First-principles data

Compound, Space group, Theory, Crystal density [g cm⁻³], Cohesive energy [eV per atom]
K2NbVO6, Imm2, r²SCAN, 4.14, 5.58